First-principles data

Q: What does BLYP give for neutral oxygen in an interstitial position in intermetallic Sr2Au2Al [Fdd2, No. 43] (30-atom simulation cell, with respect to the elemental phases) (remark: doubtful: it includes the strain energy of another functional's geometry)?
A: The defect formation enthalpy ΔH_f is -5.03 eV.

Task: estimate the HSE06 result for a neutral cobalt-on-scandium antisite defect in intermetallic Sc2CoAl3 [P6_3/mmc, No. 194] (36 atoms per supercell) (remark: doubtful: the cells may be in different spin or electronic states, so their differences needn't come from the stated change).
Answer: density of states N(E) averaged over approximately E_F ± 0.4 eV 0.375 states/eV per atom

Task: estimate the rVV10 result for TlGeF2Br [P2_1/m, No. 11].
Answer: heat of formation -1.72 eV per atom

Task: estimate the r²SCAN+SOC result for intermetallic Ta5WAu2 [P-4m2, No. 115] (remark: doubtful: it includes the strain energy of another functional's geometry).
Answer: mixing energy relative to W3Au and Ta3Au in the Pm-3n structure -4.564 meV per atom

Q: What does HSE12s give for a neutral Hf vacancy in HfTa3Si2 [Fmm2] (36-atom cell)?
A: The density of states N(E) averaged over approximately E_F ± 0.4 eV is 0.456 states/eV per atom.

Task: estimate the r2SCAN result for Sb substituting for Bi in La2Sc2Bi2P [I4/mmm] (1 in 10).
Answer: substitution energy -0.43 eV

Q: What does MEAM (force field) give for the (100) intermetallic MnCo4Ni4 surface [I4/mmm, No. 139] (t_film = 14.8 Å)?
A: The surface energy per unit area is 1.94 J m⁻².

Task: estimate the DD-r²SCANH result for the titanium ruthenium iron germanide TiRuFeGe [F-43m, No. 216].
Answer: calculated width of the largest electronic gap close to E_F 0.659 eV and calculated HOMO-LUMO gap 0.659 eV

Q: What does HSE06 give for the (100) LaNbPO surface [P4/nmm, No. 129] (t_film = 8.0 Å)?
A: The density of states N(E) averaged over approximately E_F ± 0.2 eV is 0.430 states/eV per atom.

Task: estimate the SevenNet-l3i5 (machine-learned potential) result for AgAu3O6 [P1].
Answer: B_0 66 GPa

Q: What does r²SCAN+SOC give for the (010) Ag2CdGeSe3Te surface [Cm, No. 8] (t_film = 4.2 Å) (remark: doubtful: it includes the strain energy of another functional's geometry)?
A: The surface energy per unit area is 0.40 J m⁻².

Task: estimate the HSE06 result for the (100) intermetallic HfVGa surface [P4/nmm, No. 129] (t_film = 7.4 Å) (remark: doubtful: it includes the strain energy of another functional's geometry).
Answer: surface energy per unit area 2.36 J m⁻²

Q: What does r2SCAN give for Na substituting for Al in chalcopyrite AgAlS2 [I-42d] (6.25% Na)?
A: The cell length a is 5.733 Å, the lattice constant c is 10.45 Å, the average bond length at the dopant site (4 nearest neighbors) is 2.591 Å and the ΔV/V (per-atom volumes) is 1.073 %.

Q: What does CHGNet 0.3.0+D3(BJ) (machine-learned potential) give for a nanosheet of cadmium bromide CdBr2 [R-3m, No. 166] (layer number N = 1)?
A: The cleaving energy is 0.20 J m⁻².

Q: What does r²SCAN+D3(BJ) give for sulfur replacing tellurium in copper telluride Cu2Te [C2/m, No. 12] (substituted fraction x = 1/8)?
A: The density of states N(E) averaged over approximately E_F ± 0.4 eV is 0.216 states/eV per atom.

Q: What does PBEsol give for a neutral aluminum-on-arsenic antisite defect (site 1 of 2) in ordered In0.4Al0.6As0.8Sb0.2 [I-4m2, No. 119] (30-atom simulation cell, with respect to the elemental phases)?
A: The defect formation enthalpy ΔH_f is 2.82 eV.